Calculated properties

Q: What does DFT-HSE06 give for CsKTeSe in P3m1, #156 (under uniaxial strain of +1.2% in the [11$\bar{2}$0] direction)?
A: The electron effective mass is 0.36 electron masses.

Q: What does DFT-r2SCAN give for K2NiF4-type Ca2GeO4 in I4/mmm?
A: The electron effective mass is 0.44 electron masses.

Q: What does rev-vdW-DF2 give for Nb3TeI7 in P3m1 (-0.8% uniaxial strain along [11-20])?
A: The electron effective mass is 0.77 electron masses.

Task: estimate the DFT-r2SCAN result for BePbHgSe$_3$ in Cm, #8.
Answer: electron effective mass 0.35 electron masses

Q: What does DFT-r2SCAN give for In$_2$VAsO$_8$ in I$\bar{4}$, #82 (remark: doubtful)?
A: The electron effective mass is 3.17 electron masses.

Q: What does EV93 give for MgAlGaHfO$_6$ in R3, #146?
A: The electron effective mass is 0.44 electron masses.

Task: estimate the DFT-PBEsol result for CdSc$_4$Sb$_4$Se in R3m, #160 (with the lattice vectors of CdAl$_4$Sb$_4$Se).
Answer: electron effective mass 1.51 electron masses

Task: estimate the DFT-r2SCAN result for Ba$_4$SnF$_{10}$ in I4/m, #87.
Answer: electron effective mass 1.17 electron masses

Q: What does DFT-HSE06 give for Sr$_3$AsClBr$_2$ in P4/mmm, #123 (-0.5% (001) biaxial strain)?
A: The electron effective mass is 0.40 electron masses.

Q: What does MS-B86bl give for SrO$_2$ in C2/c, #15 (remark: doubtful: the differences between the cells may be largely numerical noise or rounding)?
A: The electron effective mass is 1.03 electron masses.

Q: What does mBJ give for Y$_2$ScInO$_6$ in R$\bar{3}$, #148?
A: The electron effective mass is 1.52 electron masses.

Q: What does DFT-PBEsol give for MgAg2SiSSe3 in Cm?
A: The electron effective mass is 0.14 electron masses.

Q: What does HSE06+D3 give for C$_6$H$_8$P$_2$ in P2$_1$/c, #14?
A: The electron effective mass is 0.51 electron masses.

Task: estimate the DFT-r2SCAN result for CaTiPb$_2$O$_6$ in P4mm, #99 (ε$_{biax}$ = +1.5% in the (001) plane, all other strains zero).
Answer: electron effective mass 0.35 electron masses

Q: What does HLE17 give for a sheet of NbSe2Cl2?
A: The electron effective mass is 1.36 electron masses.

Task: estimate the GLLB-SC result for C$_{10}$H$_6$Tl$_2$F$_4$N$_4$ in C2/m, #12 (under 2 GPa).
Answer: electron effective mass 1.89 electron masses

Q: What does DFT-r2SCAN give for In3N2P in Cmc21?
A: The electron effective mass is 0.05 electron masses.

Task: estimate the TPSS result for LaLuAl$_2$O$_6$ in P4/mmm, #123 (under 6 GPa).
Answer: electron effective mass 0.47 electron masses

Task: estimate the WC result for TaNbN$_2$ in Imm2, #44.
Answer: electron effective mass 0.46 electron masses

Task: estimate the DFT-PBEsol result for Ca$_2$AlNbO$_6$ in Fm$\bar{3}$m, #225.
Answer: electron effective mass 0.79 electron masses

Task: estimate the vdW-DF2 result for In$_2$Te$_3$ in I4$_1$md, #109.
Answer: electron effective mass 0.15 electron masses
Experimentally, In2Te3 (α, cubic, F-43m) has an electron mass of 0.7 m_e.

Task: estimate the DFT-HSE06 result for Rb2TeCl4Br2 in I4/mmm.
Answer: electron effective mass 0.56 electron masses

Task: estimate the DFT-HSE06 result for Ca$_2$LaNaSe$_4$ in Cmmm, #65 (with the lattice vectors of Ca$_2$LaAgSe$_4$).
Answer: electron effective mass 0.43 electron masses

Q: What does DFT-PBEsol give for AlGa$_2$N$_3$ in Cmc2$_1$, #36 (under uniaxial strain of -1.5% in the [001] direction)?
A: The electron effective mass is 0.23 electron masses.

Task: estimate the DFT-PBEsol result for Zn$_3$SeTe$_2$ in C222, #21 (+1.5% (001) biaxial strain).
Answer: electron effective mass 0.06 electron masses

Task: estimate the HSEsol result for wurtzite AlN.
Answer: electron effective mass 0.30 electron masses

Task: estimate the DFT-r2SCAN result for CdZrSi$_2$O$_7$ in C2, #5 (uniaxial ε_[100] = -4.5%, ε$_⊥$ = 0).
Answer: electron effective mass 0.58 electron masses

Q: What does r2SCAN+D3(BJ) give for SiO$_2$ in P2$_1$, #4 (sheared by +4.5% between the [100] and [010] axes)?
A: The electron effective mass is 0.54 electron masses.
In experiments on SiO2 (amorphous), the electron mass is 0.5 m_e (film, tunnelling effective mass, thermally grown thin oxide, Fowler-Nordheim tunnelling).

Q: What does DFT-HSE06 give for YBiO$_2$Se in Cmcm, #63 (ε$_{biax}$ = +2.4% in the (100) plane, all other strains zero)?
A: The electron effective mass is 0.59 electron masses.

Task: estimate the DFT-r2SCAN result for LaYO$_3$ in R$\bar{3}$, #148 (+0.75% (11$\bar{2}$0) biaxial strain).
Answer: electron effective mass 0.62 electron masses

Q: What does vdW-DF2 give for Sn$_3$SiO$_8$ in I$\bar{4}$2m, #121?
A: The electron effective mass is 0.11 electron masses.

Q: What does DFT (LDA) give for LiNbS$_2$ in P$\bar{6}$m2, #187?
A: The electron effective mass is 0.46 electron masses.